(110) CrTi2N3 surface in I4/mmm, 6.3 Å thick film / LDA / E_vac − E_F 3.49 eV